We ran r²SCAN on the (011) surface of CsCN5 [P21/c] (ending in N over CsN, from the bulk band edges) and found that its electron affinity is 3.57 eV.